DFT results

Calculations on a C atom (bonded to N and 2 C, and to La of the surface) of intact adsorbed aniline on bare hexagonal La2O3(0001) (coverage 0.83 per nm²) with PBEsol ΔSCF on r2SCAN+rVV10 geometries (remark: not checked against measurements; a little less sure, as it converged slowly) yield a C 1s core-electron binding energy shift (ΔCEBE) relative to C bonded to N and 2 C in an isolated aniline molecule of -0.46 eV.
Calculations on a C atom (bonded to H, O and 2 C) of intact adsorbed AlMe2(OiPr) on uncovered (110) face of tungsten (adsorbate coverage of 0.88 per nm²) with PBEsol ΔSCF on r2SCAN+rVV10 geometries (remark: not checked against measurements; at best metastable, as a reacted form is lower) yield a core-level C 1s binding-energy shift (relative to C bonded to H, O and 2 C in gaseous AlMe2(OiPr), after adding the adsorbate-free surface's work function) of -0.77 eV.
With PBEsol ΔSCF on r2SCAN+rVV10 geometries, we obtain for a C atom (in C2H6Ga; bonded to 3 H and Ga; C-Ga 1.97 Å) of reacted GaMe3 (split into C2H6Ga (on O) and CH3 (on Ga)) on bare β-Ga2O3(010) (coverage 0.73 per nm²) (remark: not checked against measurements; the surface is metastable, as it has a lower form; other products may be lower) a ΔE_B(C 1s) relative to gas-phase TMGa (C bound to 3 H and Ga) of 0.27 eV.
Calculations on a C atom (in a molecule with no bond to the surface; bonded to 3 H and C; one of 3 alike) of intact adsorbed tBuNHNH2 on (101) surface of α-cristobalite SiO2 with a single-silanol density of 4.9 nm⁻² (adsorbate coverage of 0.61 per nm²) with HSE06 ΔSCF on r2SCAN+rVV10 geometries (remark: not checked against measurements) yield a core-level C 1s binding-energy shift (relative to C bonded to 3 H and C in gaseous tBuNHNH2, a mean over 3 such atoms) of 0.63 eV.
Calculations on a C atom (bonded to 3 H and Si; one of 5 alike) of intact adsorbed SiMe3(NHSiMe3) on uncovered (110) face of tantalum (adsorbate coverage of 0.81 per nm²) with RPBE ΔSCF on r2SCAN+rVV10 geometries (remark: not checked against measurements; the hole is probably overscreened in this small cell; a charge-transfer final state, so the main line may lie higher) yield a core-level C 1s binding-energy shift (relative to C bonded to 3 H and Si in gaseous SiMe3(NHSiMe3), after adding the adsorbate-free surface's work function) of 0.27 eV.
With r2SCAN ΔSCF on r2SCAN+rVV10 geometries, we obtain for a C atom (bonded to O and 2 C) of intact adsorbed phenol on pristine RuAl(110) (adsorbate coverage of 1.00 per nm²) (remark: not checked against measurements) a core-level C 1s binding-energy shift (relative to C bonded to O and 2 C in gaseous phenol, after adding the adsorbate-free surface's work function) of -1.48 eV, an initial-state part of the C 1s shift (relative to C bonded to O and 2 C in gaseous phenol, after adding the adsorbate-free surface's work function) of 1.78 eV and a final-state (screening) part of the C 1s shift (relative to C bonded to O and 2 C in gaseous phenol, after adding the adsorbate-free surface's work function) of -3.26 eV.
With r2SCAN ΔSCF on r2SCAN+rVV10 geometries, we obtain for a C atom (in C16H41HfN4; bonded to 2 H, N and C; C-N 1.47 Å, C-C 1.53 Å) of reacted Hf(NEt2)4 (turned into C16H41HfN4 (with H from the slab, on O)) on amorphous Al2O3 with 7.2 OH per nm² (coverage 0.45 per nm²) (remark: not checked against measurements; one small patch, and a learned potential made the glass; the surface is metastable, as it has a lower form; other products may be lower) a core-level C 1s binding-energy shift (relative to C bonded to 2 H, N and C in gaseous Hf(NEt2)4, a mean over 8 such atoms) of -0.59 eV, an initial-state part of the C 1s shift (relative to C bonded to 2 H, N and C in gaseous Hf(NEt2)4, a mean over 8 such atoms) of -0.12 eV and a final-state (screening) part of the C 1s shift (relative to C bonded to 2 H, N and C in gaseous Hf(NEt2)4, a mean over 8 such atoms) of -0.47 eV.
With HSE06 ΔSCF on r2SCAN+rVV10 geometries, we obtain for a C atom (in C2H6Al; bonded to 3 H and Al; C-Al 1.97 Å) of the adsorbed product of the step O-H* + AlMe3 → O-AlMe2* + CH4 on hydroxyl-covered anatase TiO2(001) with a terminal OH density of 4.7 × 10¹⁴ cm⁻² (adsorbate coverage of 0.78 per nm²) (remark: not checked against measurements; the real surface's full reconstruction is left out; the product may have lower forms) a C 1s core-electron binding energy shift (ΔCEBE) relative to C attached to 3 H and Al in an isolated Al(CH3)3 molecule of -1.07 eV.
Calculations on a C atom (in C5H7O2; bonded to O and 2 C; one of 2 alike) of reacted acetylacetone (enol) (split into C5H7O2 (on Si) and H (on Si)) on bare Si(111), with adatoms and rest atoms (2×2) (coverage 0.65 per nm²) with r2SCAN ΔSCF on r2SCAN+rVV10 geometries (remark: not checked against measurements; the real surface's full reconstruction is left out; other products may be lower; less sure, as electrons probably drifted into a level that the hole pulls down) yield a C 1s XPS chemical shift vs. C bonded to O and 2 C in gaseous acetylacetone, C–O 1.25 Å, C–C 1.43–1.50 Å of -1.79 eV and a final-state (screening) part of the C 1s shift (relative to C bonded to O and 2 C in gaseous Hacac, C-O 1.25 Å, C-C 1.43 to 1.50 Å) of -3.64 eV.
Calculations on a C atom (bonded to 3 H and S) of gaseous methanethiol (MeSH) (isolated molecule) with all-electron r2SCAN ΔSCF on r2SCAN+rVV10 geometries yield a XPS chemical shift of C 1s vs. C bonded to 4 H in CH4(g) of 0.75 eV.
Calculations on a C atom (bonded to 4 Si at 1.79 to 1.86 Å; 2.8 Å from the defect's centre; 1.6 Å into the 4H-SiC from the interface at the Si face (0001) of 4H-SiC) at interstitial H (charge 0; spin moment 1 μB; 1.2 Å into the amorphous SiO2 from the interface at the Si face (0001) of 4H-SiC) in a stack of 4H-SiC slab with SiO2-covered polar surfaces with r2SCAN ΔSCF on HSE06 geometries (remark: atoms' shifts narrowly missed their lab check; one small model of the interface; the mean of any spin-split line) yield a C 1s core-level shift relative to the mean binding energy inside defect-free 4H-SiC of -0.71 eV.
Calculations on C on N's site next to Ti on Al's site in wurtzite AlN in P63mc (charge 0, atom: C with 1 Ti at 1.90 Å and 3 Al at 1.94 Å, part of the defect) with PBEsol ΔSCF on r2SCAN geometries (remark: such values missed their lab check) yield a C 1s BE shift referenced to the carbon-on-nitrogen defect with charge -1 of 1.22 eV.